DFT results

PtIn6Ga2O8 (space group Fm-3m) by DFT (r2SCAN) => calculated least direct gap 1.01 eV, calculated band gap with spin-orbit coupling 0.88 eV